Simulation summary

A (001)-oriented surface of Au8AgIn2 (space group Immm, No. 71) (film thickness 11.8 Å) was studied in WC (remark: doubtful: it includes the strain energy of another functional's geometry), where its E_surf equals 1.27 J m⁻².

Within r²SCAN, a (110)-oriented surface of Al4CO4 (aluminium tetraoxycarbide) (space group Cmc2_1, No. 36) (film thickness 9.6 Å) is found to have an E_surf of 2.64 J m⁻².

Within PBEsol, a (100)-oriented surface of CsCuCoS2 (space group I-4m2, No. 119) (film thickness 7.7 Å) is found to have an E_surf of 0.38 J m⁻².

The (100) surface of HgC4N2H4Br2 (space group C2/m) (11.9 Å film) was studied in r²SCAN, where its E_surf equals 0.06 J m⁻².

Within AM05, a (100)-oriented surface of Au3GaSn (space group P2_1/m, No. 11) (film thickness 10.9 Å) (remark: doubtful: it includes the strain energy of another functional's geometry) is found to have an E_surf of 0.56 J m⁻².

Within r2SCAN+SOC, a (110)-oriented surface of YRhGe (space group Pnma, No. 62) (film thickness 9.1 Å) (remark: doubtful: it includes the strain energy of another functional's geometry) is found to have an E_surf of 1.79 J m⁻².

A (010)-oriented surface of Cs2SiH2F4 (space group C2/m, No. 12) (film thickness 11.8 Å) was studied in WC (remark: doubtful: it includes the strain energy of another functional's geometry), where its E_surf equals 0.31 J m⁻².

Within PBEsol, a (100)-oriented surface of CaPt2AlSi (space group P4/nmm, No. 129) (film thickness 4.1 Å) is found to have an E_surf of 1.25 J m⁻².

The (010) surface of Rb2AgCl7 (space group C2/m) (10.3 Å film) was studied in PET-MAD-S 1.6 (machine-learned potential), where its E_surf equals 0.14 J m⁻².

A (100)-oriented surface of BaNbRhAs2 (space group I-4m2, No. 119) (film thickness 10.2 Å) was studied in MACE-MPA-0 (machine-learned potential), where its E_surf equals 1.05 J m⁻².

A (010)-oriented surface of BaC2 (barium dicarbide) (space group C2/c, No. 15) (film thickness 9.4 Å) was studied in PBEsol, where its E_surf equals 0.67 J m⁻².

The (010) surface of Ca3Ag2Ge4 (space group C2/m) (4.4 Å film) was studied in LDA (remark: doubtful: it includes the strain energy of another functional's geometry), where its E_surf equals 1.06 J m⁻².